Computed values

We ran r2SCAN meta-GGA on Br bound to the Co vacancy in cobalt aluminide in No. 221 (Br next to 8 Al and 6 Co) (remark: run without spin, though r2SCAN would give the crystal moments) and found that its q_Bader(Br) is -1.25 e and its V_Bader(Br) is 19.0 Å3.